Calculated properties

| crystal | case | functional | remark | result |
|---|---|---|---|---|
| p(2×2) asymmetric-dimer reconstruction of clean Si(100) | surface Si atom (bonded to 3 Si, and to Cl of the adsorbate; 0.5 Å below the adsorbate-free surface's top heavy atom) beside intact adsorbed MoO2Cl2, 0.85 nm⁻² coverage | r²SCAN+rVV10 | at best metastable, as a reacted form is lower | minimum Si–Si bond length 2.33 Å; d_max(Si–Si) 2.41 Å; surface–adsorbate Si–Cl bond length 2.27 Å |
| bare C54-TiSi2(001) | surface Si atom (bonded to 2 Si and 4 Ti, and to Si of the adsorbate; 0.1 Å above the adsorbate-free surface's top heavy atom) beside reacted SiMe2Cl2 (split into C2H6ClSi (on Si and Ti) and Cl (on Ti)), coverage 0.64 per nm² | r²SCAN+rVV10 | the thin slab distorts; the surface is metastable, as it has a lower form; other products may be lower | minimum Si–Si bond length 2.54 Å; d_max(Si–Si) 2.61 Å; d_min(Si–Ti) 2.65 Å; maximum Si–Ti bond length 2.91 Å; d(Si–Si) to the adsorbate 2.33 Å |